Simulation summary

crystal & space group & case & experiment & functional & result \\
\hline
α-aluminum fluoride & R-3c, #167 & - & density = 3.07 g/cm³ (288 to 298 K), cohesive energy = 5.35 eV per atom (heats of formation) & r2SCAN & volumetric mass density 3.24 g/cc; formation energy ΔE_cp relative to the most competing phases -3833 meV/atom; cohesion energy 5.43 eV atom⁻¹ \\
Zn4Ge2O7(O3) & Imm2, #44 & - & - & r2SCAN & volumetric mass density 4.09 g/cc; formation energy ΔE_cp relative to the most competing phases 146 meV/atom; cohesion energy 4.02 eV atom⁻¹ \\
(XeF2)(N2O4) & P-1, #2 & - & - & rev-vdW-DF2 & volumetric mass density 2.95 g/cc; formation energy ΔE_cp relative to the most competing phases 87 meV/atom \\
D019 WIr3 & P63/mmc & - & - & r2SCAN & volumetric mass density 21.88 g/cc; formation energy ΔE_cp relative to the most competing phases -65 meV/atom; cohesion energy 7.69 eV atom⁻¹; D(E_F) 0.50 per eV per atom \\
Ba2Ga3Sn & Pmm2 & - & - & r2SCAN & volumetric mass density 5.49 g/cc; formation energy ΔE_cp relative to the most competing phases 8 meV/atom; cohesion energy 3.28 eV atom⁻¹; D(E_F) 0.41 per eV per atom \\
Ca3Ga2O6 & R-3m, #166 & - & - & r²SCAN+rVV10 & volumetric mass density 3.72 g/cc; formation energy ΔE_cp relative to the most competing phases 145 meV/atom; cohesion energy 5.36 eV atom⁻¹ \\
Y4Ni3Al16 & P4/mmm, #123 & - & - & r2SCAN & volumetric mass density 3.98 g/cc; formation energy ΔE_cp relative to the most competing phases 35 meV/atom; cohesion energy 4.33 eV atom⁻¹; D(E_F) 0.23 per eV per atom \\
Fe3Pd5 & Cmmm & - & - & r2SCAN & volumetric mass density 10.32 g/cc; formation energy ΔE_cp relative to the most competing phases 19 meV/atom; cohesion energy 4.45 eV atom⁻¹; D(E_F) 0.61 per eV per atom \\
inverse trirutile Cr2WO6 & P42/mnm, #136 & - & density = 6680 kg/m³ & r²SCAN+U & volumetric mass density 6.81 g/cc; formation energy ΔE_cp relative to the most competing phases -19 meV/atom \\
MnCoAl2 & Fm-3m, #225 & non-spin-polarized & - & r2SCAN & volumetric mass density 5.96 g/cc; cohesion energy 3.94 eV atom⁻¹; D(E_F) 1.647 per eV per atom \\
NdCdSn & I4/mmm, #139 & - & - & r2SCAN & volumetric mass density 7.68 g/cc; formation energy ΔE_cp relative to the most competing phases 19 meV/atom; D(E_F) 0.32 per eV per atom \\
ordered Mg0.8Cd0.2Se & I-4, #82 & - & - & r²SCAN+rVV10 & volumetric mass density 3.79 g/cc; formation energy ΔE_cp relative to the most competing phases 19 meV/atom; cohesion energy 3.51 eV atom⁻¹ \\